Within DFT-r2SCAN, BaSrPd₂As₄ (space group Amm2) is found to have a mean Bader basin volume (Ba) of 25.4 Å³, a mean Bader basin volume (Sr) of 19.4 Å³, a mean Bader basin volume (Pd) of 19.9 Å³ and a mean Bader basin volume (As) of 24.6 Å³.
SrCa₂Cu₂ (space group P4/mbm) was studied in DFT-r2SCAN, where its unscreened plasma energy of free electrons equals 2.88 eV, its least unscreened plasma energy over polarisations equals 2.63 eV, its lowest plasmon equals 8.14 eV, its plasmonic quality −ε1/ε2 at 633 nm equals 0.96, its sunlight absorbed by an opaque piece equals 34 % and its daylight through a 10 nm film equals 45 %.
Within DFT-r2SCAN, La₃In₂Al (space group P-3m1) is found to have a reflectance (450 nm) of 61 %, a reflectance (550 nm) of 62 %, a reflectance (633 nm) of 56 % and a reflectance (650 nm) of 57 %.
Within r2SCAN + spin-orbit coupling, Y₃Co₈Ni (space group R-3m) is found to have a magnetic anisotropy constant of 0.62 MJ/m³, a magnetic anisotropy energy of 0.085 meV per magnetic atom, a magnetic anisotropy field of 2.1 T, a magnetic hardness parameter of 1.19, a bound on the energy product of 109 kJ/m³ and a spin magnetisation of 0.74 T.
Within r2SCAN+rVV10, KAgPuS3 (space group P21/m) is found to have an electron mass (along [101]) of 23 m_e.
V2RhPd8 (space group C2/m) was studied in DFT-r2SCAN, where its states at the Fermi level equals 0.77 per eV per atom.
SrVMoO₆ (space group P1) was studied in r2SCAN+U, where its elastic constant (C45) equals 1.3 GPa, its elastic constant (C46) equals 19.6 GPa and its elastic constant (C56) equals -3.3 GPa.
La₂AgZn₇ (space group P-4m2) was studied in DFT-r2SCAN, where its interband ε2 (3 eV) equals 5.2 and its interband ε2 (5 eV) equals 7.3.